Calculated properties

vdW-DF2 gives CdHgCl2Br2 (P21/m) (+0.8% uniaxial strain along [010]) an effective mass of electrons of 0.33 mₑ.

MACE-MPA-0 (machine-learned potential) gives orthorhombic VPtNi (#44) (-1% uniaxial deformation along [100]) an E_strain of 1.134 meV per atom and a σ_uniaxial (tensile > 0) of -2.819 GPa.

PET-OMat-S (machine-learned potential) predicts that hexagonal KMoAsCl2 (#187) has an average volume per atom of 27.3 Å³ per atom.

PBEsol predicts that Sc2BiFeO6 (Cm) (remark: doubtful) has an effective mass of electrons of 5.07 mₑ.

PBEsol predicts that trigonal CdCu3O4 (#156) has an average volume per atom of 12.2 Å³ per atom.

LDA predicts that an isolated sheet of Mo2SSe3 (remark: doubtful) has an E_vac − E_VBM of 5.96 eV.

PBE+D3(BJ) predicts that rock-salt rubidium fluoride (#225) has a K_0 of 27 GPa. When it is measured, the bulk modulus is 27.72 GPa (NaCl structure, 298 K, from single-crystal elastic constants).

HSE06@PBE gives cubic Mg2SiO4 (dimagnesium silicate) (#227) (uniaxial [110] strain of -2.4%, laterally clamped) a calculated minimum direct band gap of 7.157 eV. Measurements on unstrained Mg2SiO4 (forsterite, Pnma) find a band gap of 7.8 eV.